PdAu3Ag5Sn3 (P3m1), In substituting for Pd, 1 in 4
functional: HSE
remark: doubtful
substitution energy: 0.46 eV

Ta₄GaSe₄S₄ (F4̄3m)
functional: r2SCAN+SOC
ΔE_f: -1.05 eV per atom